{"compound": "the aqueous equilibrium [Ce(H2O)8]³⁺ + C2H4O7P2⁴⁻ ⇌ [Ce(C2H4O7P2)(H2O)4]⁻ + 4 H2O", "system": "ligand, in any protonation state: 1-hydroxyethane-1,1-diphosphonate", "method": "ωB97M-V/C-PCM//B3LYP-D4 with no outer waters", "remark": "the same calculation in ωB97M-V/SMD missed its lab check", "lg K for complex formation at 25 °C": 50.7}